At the PBEsol level, Si: silicon with 3 B added and 4 Si removed, in charge state −2, structure 413dc7 shows an E_rel (start = 0) of -2.45 eV.